Computed values

Formula & Space group & Case & Theory & Result \\
\hline
K2NaAlF6 & Fm-3m & +0.75% biaxial strain in the (111) plane & HSE06@PBE & calculated smallest direct gap 9.009 eV \\
LiZn4PBi2 & #123 & - & GGA-PBEsol & density 5.620 g/cm³; mean distance to the nearest neighbour 2.616 Å; lattice constant a 4.272 Å; lattice constant c 11.61 Å; mean distance from the Zn site to its 9 nearest neighbours 2.827 Å \\